DFT results

| Crystal | Symmetry | System | measured | Functional | Remark | Result |
|---|---|---|---|---|---|---|
| WMoSe4 | P-6m2 | +1.5% biaxial strain in the (0001) plane | - | PBE+D3(BJ) | without LO-TO splitting | ω_max(Γ) 345 cm⁻¹ |
| Ga4Sb3Bi | Pmm2 | on the lattice of In4Sb3Bi | - | LDA | - | theoretical electronic band gap 0.0 eV |
| Sn6C5Ge | P3m1 | - | - | rev-vdW-DF2 | - | formation enthalpy 0.8 eV per atom |
| Ta8Nb2B5 | C2/m, no. 12 | - | - | SevenNet-0 (machine-learned potential) | without LO-TO splitting | ω_max(Γ) 558 cm⁻¹ |
| CaWO3 | Pm-3m | - | - | PBEsol | - | Poisson's ratio (Voigt–Reuss–Hill average) 0.392; aggregate compressional wave velocity V_P 6.169 km s⁻¹; speed of sound (shear waves, polycrystal) 2.596 km s⁻¹; θ_D from the mean sound velocity 379.7 K |
| MnSeO4 (manganese selenate) | Ama2, no. 40 | - | - | r2SCAN+rVV10 | doubtful: it includes the strain energy of another functional's geometry | formation enthalpy -1.2 eV per atom |
| CdB2HfO6 | R-3 | +1.6% biaxial strain in the (0001) plane | - | HSE06@PBE | - | theoretical smallest valence-to-conduction band gap at the same k-point 6.092 eV |
| Na3As | P63/mmc | - | - | HSEsol | - | theoretical electronic band gap 0.7 eV |
| SrTiO3 (strontium titanate) | Amm2, no. 38 | +2% biaxial strain in the (010) plane | unstrained SrTiO3 (Pm-3m): band gap = 3.2 eV (298 K) | WC | - | theoretical electronic band gap 2.1 eV |
| Ag2PdSn | P3m1 | - | - | r²SCAN | - | formation enthalpy 0.0 eV per atom |
| Hf2ZrTiO8 | C222 | +0.5% biaxial strain in the (001) plane | - | HSE06 | - | theoretical electronic band gap 4.6 eV |
| Ba2SbF | P4/mmm | - | - | RPBE | - | formation enthalpy -2.2 eV per atom |
| Fe4CoPtNi2 | P4/mmm, no. 123 | - | - | PBEsol | - | volume 11 A^3/atom |
| Gd3TiC | Pm-3m | - | - | PBE | - | volume 25 A^3/atom |
| Zn2NCl | P3m1, no. 156 | - | - | LDA | - | volume 16 A^3/atom |
| Pb2OS | P-4m2, no. 115 | - | - | LDA | - | lowest q = 0 optical phonon frequency ν_opt (minus sign if imaginary) -106.2 cm⁻¹ |